Relaxed structures from a DFT study of B on Si's site next to La on Hf's site in HfSiO4 (I41/amd)

They can include metastable forms, forms that only their symmetry keeps from distorting, and reference structures, such as a clean host or a free molecule. Many lattices were held, and may come from another functional. Learned potentials proposed many of the starting structures, and made any amorphous part.

A supercell with the defect (1 B, 15 Hf, 1 La, 64 O and 15 Si atoms), relaxed in r2SCAN:
96
Lattice="-6.5812 -6.5812 -5.9708 -6.5812 6.5812 5.9708 -6.5812 6.5812 -5.9708" pbc="T T T"
O -13.225 0.449 -10.811
Si -13.187 1.644 -9.702
O -11.941 1.644 -8.669
O -14.383 1.644 -8.624
Hf -9.883 1.644 -8.188
O -9.879 -2.885 -7.827
O -9.885 -0.451 -7.788
O -16.452 3.728 -7.784
O -9.885 3.737 -7.787
O -13.152 3.629 -7.156
Si -9.881 -1.682 -6.725
Hf -13.156 1.644 -6.704
Si -16.448 4.95 -6.719
Si -9.881 4.969 -6.725
O -11.085 1.643 -6.306
O -8.663 1.644 -6.29
O -11.087 -1.686 -5.634
O -8.667 -1.684 -5.649
O -15.243 4.941 -5.629
O -17.669 4.96 -5.645
O -11.086 4.973 -5.634
O -8.666 4.971 -5.649
Hf -6.59 -1.648 -5.239
Si -9.877 1.644 -5.218
Hf -13.167 4.918 -5.208
Hf -6.59 4.936 -5.239
O -6.644 -3.743 -4.841
O -13.166 0.433 -4.778
O -6.571 0.417 -4.847
O -13.166 2.854 -4.779
O -6.571 2.87 -4.847
O -13.123 6.941 -4.621
O -9.891 0.415 -4.16
O -9.89 2.873 -4.16
O -16.449 7.014 -4.134
O -9.882 7.077 -4.095
Si -6.562 1.643 -3.789
Hf -9.878 -1.673 -3.739
Si -13.136 1.644 -3.704
Hf -16.452 4.952 -3.738
Hf -9.878 4.961 -3.739
Si -13.158 8.225 -3.645
O -7.798 -1.692 -3.336
O -5.374 -1.685 -3.337
O -14.388 4.896 -3.302
O -11.938 4.884 -3.296
O -7.798 4.978 -3.336
O -5.374 4.971 -3.337
O -7.812 1.643 -2.785
O -5.255 1.643 -2.826
O -14.341 1.644 -2.588
O -11.923 1.644 -2.63
O -14.397 8.225 -2.603
O -11.955 8.225 -2.564
Hf -3.241 1.643 -2.399
Si -6.587 -1.741 -2.255
Hf -9.821 1.644 -2.258
Si -6.587 5.028 -2.255
Si -13.165 4.918 -2.239
Hf -9.875 8.225 -2.209
O -3.298 -0.41 -1.857
O -9.859 -0.428 -1.835
O -9.86 3.715 -1.835
O -9.871 6.14 -1.813
O -13.178 3.703 -1.155
O -13.171 6.131 -1.165
O -6.571 6.239 -1.185
O -13.17 10.318 -1.165
O -6.592 -0.598 -1.132
O -6.594 3.885 -1.132
Hf -13.076 1.643 -0.728
La -6.445 1.644 -0.706
Si -9.867 4.918 -0.749
Hf -13.17 8.225 -0.742
O -8.747 1.645 -0.363
O -8.643 8.225 -0.352
O -11.126 1.643 -0.3
O -3.884 1.642 -0.292
O -11.086 8.224 -0.308
O -2.363 1.643 -0.122
O -11.088 4.908 0.325
O -8.662 4.929 0.342
Si -9.847 8.225 0.713
Si -9.889 1.644 0.761
Hf -6.586 4.951 0.763
B -3.201 1.644 1.125
O -6.542 2.928 1.35
O -9.869 2.856 1.837
O -9.8 7.005 1.782
O -9.8 9.444 1.782
O -3.3 2.792 1.875
Hf -9.871 4.917 2.233
O -7.807 4.972 2.669
O -5.357 4.985 2.674
Si -6.583 4.95 3.731
O -6.596 6.166 4.815

A supercell with the defect (1 B, 15 Hf, 1 La, 64 O and 15 Si atoms), relaxed in HSE06:
96
Lattice="-6.5812 -6.5812 -5.9708 -6.5812 6.5812 5.9708 -6.5812 6.5812 -5.9708" pbc="T T T"
O -13.219 0.451 -10.814
Si -13.184 1.644 -9.703
O -11.942 1.644 -8.666
O -14.38 1.643 -8.624
Hf -9.883 1.644 -8.186
O -9.88 -2.883 -7.83
O -9.884 -0.454 -7.789
O -16.45 3.731 -7.785
O -9.884 3.741 -7.789
O -13.153 3.629 -7.155
Si -9.88 -1.683 -6.725
Hf -13.156 1.644 -6.705
Si -16.446 4.95 -6.718
Si -9.88 4.97 -6.725
O -11.083 1.644 -6.307
O -8.666 1.644 -6.292
O -11.082 -1.685 -5.631
O -8.668 -1.687 -5.647
O -15.243 4.941 -5.626
O -17.664 4.959 -5.642
O -11.082 4.972 -5.631
O -8.668 4.973 -5.647
Hf -6.589 -1.649 -5.239
Si -9.877 1.644 -5.218
Hf -13.165 4.918 -5.207
Hf -6.589 4.937 -5.239
O -6.571 0.42 -4.851
O -6.572 2.867 -4.85
O -6.637 -3.745 -4.843
O -13.167 0.435 -4.779
O -13.167 2.852 -4.779
O -13.126 6.944 -4.627
O -9.89 0.418 -4.158
O -9.889 2.87 -4.158
O -16.449 7.016 -4.131
O -9.887 7.079 -4.089
Si -6.564 1.643 -3.791
Hf -9.877 -1.674 -3.737
Si -13.141 1.643 -3.704
Hf -16.451 4.954 -3.738
Hf -9.877 4.961 -3.737
Si -13.159 8.224 -3.647
O -7.795 -1.689 -3.336
O -5.376 -1.685 -3.339
O -14.385 4.897 -3.303
O -11.94 4.887 -3.299
O -7.794 4.978 -3.337
O -5.375 4.974 -3.34
O -7.812 1.643 -2.786
O -5.263 1.643 -2.82
O -14.343 1.643 -2.586
O -11.927 1.643 -2.63
O -14.395 8.224 -2.601
O -11.96 8.223 -2.562
Hf -3.248 1.644 -2.408
Si -6.585 -1.741 -2.254
Hf -9.822 1.643 -2.261
Si -6.584 5.03 -2.254
Si -13.163 4.918 -2.239
Hf -9.876 8.224 -2.21
O -3.298 -0.411 -1.859
O -9.86 -0.43 -1.836
O -9.859 3.716 -1.836
O -9.869 6.136 -1.814
O -13.173 3.704 -1.155
O -13.17 6.127 -1.161
O -6.572 6.24 -1.184
O -13.17 10.323 -1.162
O -6.584 -0.601 -1.129
O -6.583 3.889 -1.129
Hf -13.064 1.644 -0.73
La -6.462 1.644 -0.708
Si -9.865 4.917 -0.748
Hf -13.171 8.225 -0.743
O -8.754 1.643 -0.365
O -8.646 8.225 -0.354
O -11.124 1.644 -0.3
O -3.87 1.644 -0.291
O -11.083 8.225 -0.314
O -2.388 1.646 -0.113
O -11.083 4.908 0.328
O -8.662 4.926 0.345
Si -9.849 8.225 0.71
Si -9.891 1.644 0.762
Hf -6.583 4.95 0.764
B -3.207 1.644 1.128
O -6.544 2.923 1.344
O -9.868 2.853 1.84
O -9.805 7.009 1.782
O -9.805 9.441 1.783
O -3.307 2.788 1.884
Hf -9.87 4.915 2.233
O -7.804 4.972 2.668
O -5.359 4.982 2.671
Si -6.582 4.951 3.731
O -6.592 6.165 4.816

A supercell with the defect (1 B, 15 Hf, 1 La, 64 O and 15 Si atoms), relaxed in PBEsol:
96
Lattice="-6.5812 -6.5812 -5.9708 -6.5812 6.5812 5.9708 -6.5812 6.5812 -5.9708" pbc="T T T"
O -13.221 0.447 -10.819
Si -13.186 1.644 -9.699
O -11.939 1.644 -8.655
O -14.386 1.644 -8.613
Hf -9.883 1.644 -8.188
O -9.881 -2.886 -7.836
O -9.888 -0.447 -7.798
O -16.452 3.725 -7.795
O -9.888 3.735 -7.798
O -13.151 3.632 -7.143
Si -9.882 -1.68 -6.726
Hf -13.157 1.644 -6.701
Si -16.448 4.949 -6.72
Si -9.882 4.968 -6.726
O -11.087 1.644 -6.312
O -8.661 1.644 -6.3
O -11.09 -1.684 -5.625
O -8.664 -1.683 -5.64
O -15.241 4.938 -5.619
O -17.671 4.959 -5.636
O -11.09 4.971 -5.626
O -8.664 4.97 -5.641
Hf -6.59 -1.647 -5.238
Si -9.875 1.644 -5.216
Hf -13.168 4.918 -5.208
Hf -6.59 4.934 -5.238
O -6.572 0.416 -4.854
O -6.572 2.872 -4.854
O -6.64 -3.741 -4.849
O -13.167 0.431 -4.788
O -13.168 2.856 -4.787
O -13.125 6.937 -4.634
O -9.886 0.412 -4.149
O -9.886 2.876 -4.149
O -16.448 7.011 -4.126
O -9.884 7.074 -4.094
Si -6.561 1.644 -3.786
Hf -9.878 -1.676 -3.74
Si -13.136 1.643 -3.703
Hf -16.453 4.95 -3.738
Hf -9.878 4.963 -3.74
Si -13.159 8.225 -3.65
O -7.801 -1.691 -3.345
O -5.373 -1.681 -3.346
O -14.392 4.897 -3.31
O -11.936 4.885 -3.306
O -7.801 4.979 -3.346
O -5.373 4.968 -3.346
O -7.81 1.644 -2.769
O -5.251 1.644 -2.813
O -14.34 1.643 -2.575
O -11.918 1.643 -2.622
O -14.401 8.225 -2.597
O -11.953 8.224 -2.56
Hf -3.24 1.644 -2.393
Si -6.588 -1.736 -2.253
Hf -9.82 1.643 -2.258
Si -6.588 5.024 -2.254
Si -13.165 4.919 -2.239
Hf -9.877 8.225 -2.212
O -3.3 -0.407 -1.865
O -9.859 -0.427 -1.844
O -9.858 3.713 -1.845
O -9.871 6.143 -1.824
O -13.17 6.135 -1.155
O -6.569 6.237 -1.173
O -13.17 10.315 -1.155
O -6.597 -0.587 -1.123
O -13.177 3.701 -1.145
O -6.597 3.875 -1.124
Hf -13.074 1.643 -0.726
La -6.441 1.644 -0.706
Si -9.867 4.918 -0.749
Hf -13.171 8.225 -0.742
O -8.732 1.643 -0.371
O -8.642 8.225 -0.361
O -11.117 1.643 -0.318
O -3.9 1.644 -0.291
O -11.091 8.225 -0.318
O -2.377 1.646 -0.137
O -11.09 4.908 0.335
O -8.659 4.929 0.351
Si -9.849 8.225 0.714
Si -9.881 1.643 0.759
Hf -6.587 4.95 0.762
B -3.213 1.644 1.118
O -6.543 2.931 1.337
O -9.867 2.857 1.845
O -9.8 7.003 1.791
O -9.8 9.447 1.791
O -3.304 2.795 1.878
Hf -9.872 4.918 2.233
O -7.81 4.972 2.661
O -5.355 4.984 2.664
Si -6.584 4.949 3.731
O -6.596 6.167 4.825

A supercell with the defect (1 B, 15 Hf, 1 La, 64 O and 15 Si atoms), relaxed in RPBE:
96
Lattice="-6.5812 -6.5812 -5.9708 -6.5812 6.5812 5.9708 -6.5812 6.5812 -5.9708" pbc="T T T"
O -13.223 0.444 -10.81
Si -13.186 1.644 -9.7
O -11.935 1.644 -8.667
O -14.388 1.644 -8.623
Hf -9.883 1.644 -8.187
O -9.884 -2.89 -7.828
O -9.89 -0.444 -7.786
O -16.456 3.721 -7.784
O -9.89 3.731 -7.787
O -13.15 3.634 -7.151
Si -9.884 -1.682 -6.726
Hf -13.156 1.644 -6.702
Si -16.45 4.95 -6.719
Si -9.885 4.969 -6.727
O -11.09 1.644 -6.301
O -8.657 1.643 -6.29
O -8.664 -1.685 -5.651
O -8.664 4.973 -5.651
O -11.096 -1.691 -5.637
O -15.239 4.939 -5.629
O -17.677 4.96 -5.646
O -11.096 4.979 -5.637
Hf -6.593 -1.647 -5.238
Si -9.874 1.644 -5.216
Hf -13.171 4.92 -5.21
Hf -6.593 4.934 -5.238
O -6.642 -3.738 -4.839
O -13.167 0.428 -4.779
O -6.572 0.412 -4.842
O -13.167 2.859 -4.779
O -6.573 2.876 -4.842
O -13.119 6.937 -4.628
O -9.884 0.407 -4.16
O -9.884 2.88 -4.16
O -16.445 7.007 -4.135
O -9.888 7.071 -4.103
Si -6.559 1.644 -3.783
Hf -9.881 -1.677 -3.74
Si -13.131 1.643 -3.704
Hf -16.456 4.951 -3.738
Hf -9.88 4.965 -3.741
Si -13.159 8.225 -3.65
O -7.807 -1.692 -3.336
O -5.372 -1.677 -3.335
O -14.396 4.898 -3.3
O -11.934 4.881 -3.296
O -7.807 4.98 -3.337
O -5.372 4.965 -3.335
O -7.806 1.644 -2.769
O -5.247 1.644 -2.819
O -14.339 1.643 -2.585
O -11.911 1.643 -2.631
O -14.404 8.225 -2.609
O -11.951 8.224 -2.568
Hf -3.235 1.644 -2.398
Si -6.591 -1.732 -2.253
Hf -9.812 1.643 -2.254
Si -6.591 5.02 -2.254
Si -13.167 4.919 -2.239
Hf -9.877 8.225 -2.213
O -3.303 -0.404 -1.857
O -9.858 -0.423 -1.834
O -9.858 3.71 -1.835
O -9.874 6.147 -1.813
O -13.182 3.697 -1.155
O -13.172 6.138 -1.164
O -6.568 6.235 -1.181
O -13.172 10.311 -1.165
O -6.608 -0.576 -1.135
O -6.608 3.864 -1.136
Hf -13.075 1.643 -0.727
La -6.421 1.644 -0.702
Si -9.869 4.918 -0.749
Hf -13.171 8.225 -0.741
O -8.716 1.644 -0.358
O -8.638 8.225 -0.354
O -11.115 1.643 -0.306
O -3.896 1.644 -0.286
O -11.095 8.225 -0.306
O -2.352 1.646 -0.126
O -11.096 4.907 0.325
O -8.658 4.928 0.341
Si -9.848 8.225 0.712
Si -9.874 1.643 0.758
Hf -6.59 4.949 0.76
B -3.209 1.644 1.114
O -6.538 2.931 1.343
O -9.864 2.86 1.836
O -9.796 6.998 1.779
O -9.796 9.451 1.779
O -3.308 2.797 1.869
Hf -9.875 4.917 2.233
O -7.815 4.971 2.67
O -5.353 4.988 2.675
Si -6.586 4.95 3.731
O -6.601 6.171 4.816
